DFT results

compound	symmetry	system	theory	n-type Seebeck coefficient S (10¹⁹ cm⁻³, 300 K, DOS-proportional scattering) [μV/K]	S (p = 10¹⁹ cm⁻³, T = 300 K, 1/τ ∝ DOS) [μV/K]
K2TlSb	Fm-3m	temperature: 300, bands: hse06, doping: 19	Boltzmann transport with scattering in proportion to the density of states (r²SCAN's bands fitted to HSE06's, with spin-orbit coupling)	-119	378
CaAl2Si2-type BaCd2As2	No. 164	temperature: 300, bands: hse06, doping: 19	Boltzmann transport with scattering in proportion to the density of states (r²SCAN's bands fitted to HSE06's, with spin-orbit coupling)	-26	92
As2Te3 (arsenic telluride)	No. 14	temperature: 300, bands: hse06, doping: 19	Boltzmann transport with scattering in proportion to the density of states (r²SCAN's bands fitted to HSE06's, with spin-orbit coupling)	-298	292
SrZrN2	No. 166	temperature: 300, bands: hse06, doping: 19	Boltzmann transport with scattering in proportion to the density of states (r²SCAN's bands fitted to HSE06's, with spin-orbit coupling)	-221	180